HSE06-D3(BJ)//r²SCAN+rVV10 run on Ge(111):H (1 H per top Ge), etch step (*Ge)Ge(OH)3 + HF(g) → *GeH + GeF(OH)3(g) (HF breaking the last Ge-Ge back bond; once the site has reacted with 2 H2O), cell area 1.25 nm² (remark: its k-points omit Γ, so the gap may be too wide; may include the relief of strain in an etched pit) finished: theoretical thin-slab band gap including surface states after the reaction step and removal of any gaseous product = 1.90 eV, slab HOMO energy vs. vacuum after reaction, with any gas-phase product removed = -4.89 eV, bottom of the slab's unoccupied states relative to vacuum at the end of the step, with any evolved gas removed = -3.00 eV
HSE06-D3(BJ)//r²SCAN+rVV10 run on OH-terminated α-cristobalite SiO2(101) with 4.9 OH nm⁻² as single silanols, reaction Mg-O-H* + ZrCl4 → Mg-O-ZrCl3* + HCl (next cycle's ligand exchange; following O-H* + MgCp2 → O-Mg(C5H5)* + CpH and then O-Mg(C5H5)* + H2O → O-Mg(OH)* + CpH; the grafted Mg is bonded to two O and one OH of the surface), cell area 1.63 nm² (remark: the reference surface relaxed to a lower form; the starting fragment isn't quite the equation's; the surface rearranged as it relaxed) finished: theoretical thin-slab E_g including surface states prior to reaction = 6.61 eV, vacuum-referenced highest occupied level of the unreacted slab = -7.90 eV, slab ε_LUMO referenced to the vacuum level (before reaction) = -1.29 eV, theoretical thin-slab band gap including surface states after the reaction and removal of any gaseous product = 5.57 eV, slab HOMO energy vs. vacuum after reaction (any gas-phase product removed) = -8.15 eV, position of the reacted slab's lowest empty electronic state relative to E_vac after release of any product gas = -2.58 eV
HSE06-D3(BJ)//r²SCAN+rVV10 run on AlN(0001) carrying three F atoms per four outermost-layer Al atoms, etch step *AlF + HCl(g) → *AlF-Cl + H (on 1 N), where Cl is shared with Al (HCl splitting its H-Cl bond), at a site with one Al that starts bonded to F at 1.67, N at 1.91, N at 1.93 and N at 1.93 Å, 1.00 nm² cell (remark: one edge is a state of the slab's back; the polar slab has an unscreened field) finished: theoretical E_g of the thin slab before reaction, surface states included = 3.94 eV, vacuum-aligned HOMO level of the starting slab = -9.04 eV, position of the slab's lowest empty level prior to reaction, with the vacuum level set to zero = -5.10 eV
HSE06-D3(BJ)//r²SCAN+rVV10 run on β-Si3N4(0001) surface with 6.0 NH2/nm² and 6.0 NH/nm², reaction N-H* + GeMe4 → N-GeMe3* + CH4 (first ligand exchange), cell area 1.50 nm² finished: theoretical thin-slab E_g including surface states prior to reaction = 4.14 eV, vacuum-referenced highest occupied level of the unreacted slab = -4.87 eV, slab ε_LUMO referenced to the vacuum level (before reaction) = -0.73 eV, theoretical thin-slab band gap including surface states at the transition state = 3.62 eV, theoretical thin-slab band gap including surface states after the reaction and removal of any gaseous product = 4.18 eV, slab HOMO energy vs. vacuum after reaction (any gas-phase product removed) = -4.92 eV